{"formula": "InGaZnO4 (amorphous, quench rate = 3 K/ps)", "case": "O atom (bonded to 2 In, 1 Ga and 1 Zn; 2.83 Å from the defect) at an O vacancy holding one H (charge +1; as H on metal; the missing O was bonded to 1 In and 2 Ga; nearest metals Ga at 1.5 Å, Ga at 2.0 Å, In at 2.5 Å, In at 3.2 Å and Ga at 3.6 Å)", "xc": "r²SCAN", "remark": "not checked against measurements; a learned potential made the glass; includes a lasting rearrangement of the glass; without the cell's charged background, about 0.2 eV higher per unit of positive charge; with the core hole its sign may differ", "O 1s XPS binding energy shift (initial-state approximation) referenced to the mean of all O sites in the defect-free film [eV]": 0.46, "O 1s BE shift (initial state only, same atom, defective minus pristine) [eV]": 0.24}